Calculated properties

Y2NiB10 in Pbam was studied in PBE, where its largest atomic spin magnetic moment equals 0.000 μB.
AuFe in R-3m was studied in MACE-MPA-0 (machine-learned potential), where its average volume per atom equals 15.3 A^3/atom.
Within r²SCAN, InF in Pm-3m is found to have an average volume per atom of 18.1 A^3/atom.
Within PBE+D3(BJ), CaGa5 in F-43m is found to have a DOS at the Fermi level of 0.596 states/eV per atom.
Within PBE, Zr2Ni2In in P4/mbm is found to have an average volume per atom of 17.4 A^3/atom.
Within PET-OMat-S (machine-learned potential), ScNbSn4 in F222 (+1% (010) biaxial strain) is found to have an average volume per atom of 22.7 A^3/atom.
A 2D sheet of YInS2Cl2 was studied in PBEsol (remark: doubtful), where its ionization potential equals 7.13 eV.
Within r²SCAN, rhombohedral BiFeO3 in R3c (pressure: 8 GPa) (remark: doubtful) is found to have a longest center-to-vertex distance in the Bi coordination polyhedron of 2.413 Å.
Ge3Hf3N8 in P-6 (+2% (0001) biaxial strain) was studied in PBEsol, where its a-axis length equals 8.685 Å, its unit cell dimension c equals 3.214 Å, its mass density equals 6.845 g/cm^3, its mean distance to the closest neighbouring atom equals 1.920 Å, its shortest Hf nearest-neighbour distance equals 2.014 Å and its longest center-to-vertex distance in the Hf coordination polyhedron equals 2.096 Å.
A 2D sheet of CrOCl was studied in PBE+U, where its directionally averaged hole effective mass (harmonic mean) equals 0.891 mₑ and its largest atomic spin magnetic moment equals 2.969 μB.
Within MACE-MPA-0 (machine-learned potential), Ge3CO8 in C2 is found to have a G_Hill of 32.48 GPa and a Hill Young's modulus EH of 74.47 GPa.
Within HSE06@PBE, InGaSSe in P3m1 (under biaxial strain of +4.5% in the (0001) plane, other dimensions fixed) (remark: doubtful: a single step from semilocal orbitals may not be sound here) is found to have a computed band-gap energy of 0.60 eV.
Within PBEsol, HfGeZrTiO8 in I-4 (+2.4% biaxial strain in the (001) plane, other dimensions held) is found to have a computed Eg (direct) of 3.238 eV.
Within PET-OMat-S (machine-learned potential), Cu9In2Sn in P-3m1 is found to have a lowest optical-branch frequency at the BZ center (negative for an imaginary mode) of 63.49 cm⁻¹.
ThCr2Si2-type SrPd2Sb2 in I4/mmm was studied in r²SCAN, where its average volume per atom equals 23.8 A^3/atom.
Li4SnH4 in I4/m was studied in PBE (remark: doubtful: it includes the strain energy of another functional's geometry), where its heat of formation equals -0.16 eV atom⁻¹.